Task: estimate the rev-vdW-DF2 result for a (100)-oriented surface of tetragonal lanthanum platinum aluminum silicide (LaPtAlSi<sub>2</sub>) (I4mm) (10.9 Å slab).
Answer: density of states within about 0.2 eV of the Fermi energy 0.370 states/eV per atom

Task: estimate the AM05 result for orthorhombic intermetallic Sr<sub>2</sub>Ni<sub>4</sub>MgZn<sub>5</sub> (Cmmm) (remark: doubtful: it includes the strain energy of another functional's geometry).
Answer: formation energy from the elements -0.15 eV/atom

Q: What does PBEsol give for a neutral Ru vacancy defect in tetragonal vanadium ruthenium silicide (V<sub>5</sub>RuSi<sub>2</sub>) (P-4m2) (supercell size: 32 atoms, reference: pure elements)?
A: The ΔE<sub>f</sub> is 3.83 eV.

Task: estimate the LDA result for a Zn dopant on a Bi site in monoclinic rubidium lanthanum bismuth selenide (Rb<sub>2</sub>LaBiSe<sub>4</sub>) (P2/m) (1 in every 4 substituted).
Answer: total magnetization of the cell 1 μ_B and maximum spin magnetic moment on a single atom 0.442 μ_B

Q: What does r2SCAN+rVV10 give for an Y dopant on a Sr site in tetragonal barium strontium manganese oxide (BaSrMnO<sub>4</sub>) (I4mm) (1 in every 4 substituted)?
A: The computed width of the largest electronic gap close to E<sub>F</sub> is 0.549 eV and the computed gap between the highest occupied and lowest unoccupied levels is 0.000 eV.

Q: What does r2SCAN+D3(BJ) give for a (010)-oriented surface of monoclinic barium calcium uranium oxide (Ba<sub>2</sub>CaUO<sub>6</sub>) (P2<sub>1</sub>/c) (6.1 Å slab)?
A: The computed energy band gap is 1.61 eV.

Q: What does PBEsol give for tetragonal intermetallic W<sub>8</sub>Mo (I4/mmm)?
A: The average volume per atom is 15.7 Å³/atom.

Task: estimate the HSE06 result for the monoclinic intermetallic V<sub>4</sub>Rh (010) surface (C2/m) (4.1 Å slab).
Answer: density of states within about 0.2 eV of the Fermi energy 0.593 states/eV per atom

Task: estimate the r²SCAN result for Ta17CuN18 (R3m).
Answer: density of states within about 0.4 eV of the Fermi energy 0.192 states/eV per atom

Q: What does N12 give for a (100) film of Y4ScSb5 (about 14 Å thick ({310} on the underlying cubic axes), with Lu for the outermost Y)?
A: The work function φ is 3.91 eV.

Q: What does HSE06 give for Mn2IrPtSn2 (P-4m2)?
A: The average volume per atom is 20.1 Å³/atom.

Task: estimate the optB88-vdW result for an Al dopant on a Si site in orthorhombic titanium ruthenium silicide (TiRuSi) (Pnma) (1 in every 8 substituted).
Answer: density of states within about 0.4 eV of the Fermi energy 0.568 states/eV per atom